We ran DFT-PBEsol on randomly placed S atoms on Cu sites in Cu (space group Fm-3m) (5.8 per 100 lattice sites) and found that its shortest S–S distance is 3.02 Å, its smallest separation between any sulfur atom and its nearest copper neighbour is 2.27 Å and its shortest Cu–Cu distance is 2.44 Å.